First-principles data

| formula | symmetry | system | functional | Cl adsorption energy (r2SCAN) [eV] | ΔE_ads(OH) at the r²SCAN level [eV] | r2SCAN adsorption energy of Cl relative to that of OH [eV] |
|---|---|---|---|---|---|---|
| TiHf2 | P6_3/mmc, No. 194 | (10-14) facet, slab: large | DFT (r2SCAN) | -2.87 | -2.64 | -0.23 |
| TiHf2N | P6_3/mmc, No. 194 | (0001) facet, slab: large | DFT (r2SCAN) | -3.15 | -2.93 | -0.22 |
| theta-CuAl2 | I4/mcm | (110) surface, slab: large | DFT (r2SCAN) | -1.63 | -1.68 | 0.06 |
| Ga2Ti8C4Sb3 | R3m, No. 160 | (0001) facet, slab: large | DFT (r2SCAN) | -1.13 | -2.09 | 0.96 |